First-principles data

crystal & theory & calculated lowest direct band-gap energy E_dir [eV] \\
\hline
orthorhombic perovskite potassium metaniobate & DD-r2SCANH & 5.043 \\